Computed values

Calculations on W replacing Ga in wurtzite gallium mononitride (charge +2, spin 1/2, about Cs symmetry, nucleus: Ga with 4 N at 1.92 to 2.01 Å, 3.23 Å from the atom with the most spin) with PBEsol on HSE06 geometries yield a quadrupole coupling eQVzz/h of ⁶⁹Ga of 24.0 MHz and a net spin on the atom (in its Voronoi cell) of 0.017 electrons.